Calculated properties

compound  symmetry  functional  remark  net spin moment [μB/atom]
MgAl2Se2S2  R-3m  r2SCAN  -  0.00
K3SiTe3  #12  r2SCAN  -  0.00
Zr2TcRu  Fm-3m  r2SCAN  -  0.00
NaCu2TaS4  #40  r²SCANh  -  0.00
MnCo3Ge2  #164  r2SCAN  -  1.04
As2TeSe2  #14  r²SCAN+rVV10  -  0.00
Hf2Se3  C2/m  r2SCAN  -  0.00
Ca3SbP  Pm-3m  r2SCAN  -  0.00
MgTiN2  I41/amd  r2SCAN  -  0.00
Dy4CoCd  #216  r2SCAN  4f moments left out  0.00
ScCoAl  Amm2  r2SCAN  the magnetic order is undecided  0.00
Sc4SbTe3  #139  r2SCAN  -  0.00
NaPt4Si3  #123  r2SCAN  -  0.00
PtVO4  Cmmm  r²SCAN+U  -  0.00
BaGa(BO3)F2  P63/m  r2SCAN  -  0.00
TaGe  #198  r2SCAN  -  0.00